First-principles data

Calculations on Ba2CdBi2 [Cmc2_1] with r2SCAN meta-GGA yield a cell volume per atom of 40.3 Å³/atom.